Calculated properties

Compound; System; Method; Remark; Result
H-Ge(100) surface (2×1, 1 H on each dimer atom); etch step (*Ge)2(*GeH)GeF + HF(g) → (*Ge)(*GeH)GeF2 + *GeH (HF breaking the Ge-Ge back bond), lateral cell size: 1.28 nm²; r²SCAN+rVV10; -; "Ge-F distance at the transition state (a bond that the reaction forms) 2.01 Å; Ge-H distance at the transition state (a bond that the reaction forms) 1.87 Å; F-H distance at the transition state (a bond that the reaction breaks) 1.12 Å; Ge-Ge distance at the transition state (a bond that the reaction breaks) 3.03 Å; lower bound on the transition state's imaginary frequency 535 cm-1"
H-terminated Si0.5Ge0.5(100)-(2×1) surface with one H per dimer atom; etch step (*Si)2(*SiH)GeH + HF(g) → (*Si)2GeHF + *SiH2 (HF breaking the Ge-Si dimer bond), initial bond lengths at one Ge site: Ge–H 1.54 Å, Ge–Si 2.40, 2.41, 2.44 Å, cell area 1.22 nm²; r²SCAN+rVV10; one random arrangement of the alloy; "Ge-F distance at the transition state (a bond that the reaction forms) 2.24 Å; Si-H distance at the transition state (a bond that the reaction forms) 2.02 Å; F-H distance at the transition state (a bond that the reaction breaks) 1.02 Å; Ge-Si distance at the transition state (a bond that the reaction breaks) 3.28 Å; lower bound on the transition state's imaginary frequency 256 cm-1"
Si(111), with one H on each top Si atom; etch step (*Si)GeH(OH)2 + HF(g) → *SiH + GeHF(OH)2(g) (HF breaking the last Ge-Si back bond), 1.15 nm² cell; r²SCAN+rVV10; -; "Ge-F distance at the transition state (a bond that the reaction forms) 2.10 Å; Si-H distance at the transition state (a bond that the reaction forms) 1.72 Å; F-H distance at the transition state (a bond that the reaction breaks) 1.33 Å; Ge-Si distance at the transition state (a bond that the reaction breaks) 2.78 Å; lower bound on the transition state's imaginary frequency 918 cm-1"